At the DFT-PBEsol level, hexagonal Hf4AlC2Te (space group #187) shows a volume of 16.7 Å³ per atom.
At the DFT-HSE06 level, NiPtBi3 (space group P21/m) shows a volume of 23.1 Å³ per atom.
At the DFT-HSE06 level, rhombohedral Cs2K3CuBi2 (space group #160) shows a volume of 41.5 Å³ per atom.
At the EAM (force field) level, CoPt3Cu8Al2 (space group Pm) shows a volume of 13.1 Å³ per atom.
According to DFT-HSE06, Ca2Ir2RuAu (space group C2/m) has a volume of 18.3 Å³ per atom.
At the PET-OMat-S (machine-learned potential) level, tetragonal SrAg2Zn2 (space group #129) shows a volume of 22.5 Å³ per atom.
According to DFT-PBEsol, InMnF3 (space group Ama2) (remark: not the ground state) has a volume of 18.0 Å³ per atom.
According to TM, monoclinic La4Ru4AlGa (space group #5) has a volume of 21.6 Å³ per atom.